First-principles data

* NbWGe₄ [P4/mmm]: PBE volume 16.1 Å³/atom
* WVN₂ [P6̄m2]: r2SCAN resistivity times mean free path, ρλ (in the basal plane) 8.345 10⁻¹⁶ Ω m², resistivity times mean free path, ρλ (along c) 7.128 10⁻¹⁶ Ω m²
* Pt3Ga [I4/mcm]: PBEsol density of states within about 0.4 eV of the Fermi level 0.537 states/eV per atom, shear modulus (Hill average) 73.18 GPa, Young's modulus (Hill average) 199.8 GPa, elastic constant C11 370.1 GPa, elastic constant C12 158.5 GPa, elastic constant C13 210.3 GPa
* AlB2-type titanium diboride [P6/mmm], -4.5% (0001) biaxial strain: r2SCAN resistivity from phonons at 300 K (in the basal plane) 4.433 μΩ cm, resistivity from phonons at 300 K (along c) 5.125 μΩ cm, electron-phonon coupling constant λ 0.103, electrons' mean free path at 300 K 49.87 nm [expt.: unstrained TiB2 (P6/mmm): resistivity 9 μΩ cm (298 K), resistivity 6.5 μΩ cm (single crystal, along c, 293 K)]
* HfTa₂C₃ [P3̄m1]: PBEsol density of states within about 0.2 eV of the Fermi level 0.268 states/eV per atom, shear modulus (Hill average) 226.5 GPa, Young's modulus (Hill average) 547.1 GPa, elastic constant C11 599.7 GPa, elastic constant C12 147.6 GPa, elastic constant C13 187.8 GPa
* K₄ZnAs₂ [R3̄m], +2% (0001) biaxial strain: PBEsol energy relative to the unstrained cell 2.945 meV/atom, mean in-plane stress, positive in tension 0.681 GPa
* KBr (potassium bromide) [Fm3̄m], same cell size and shape as KCl: PBE0@PBE theoretical band gap 6.88 eV [expt.: unstrained KBr (phase not stated): band gap 7.4 eV (from Wannier series limit, n=1 and 2 lines, optical exciton series)]
* ordered Mg₀.₅Hg₀.₅S [P4̄m2], -2% (001) biaxial strain: GW (G0W0@PBE) theoretical smallest direct gap 1.975 eV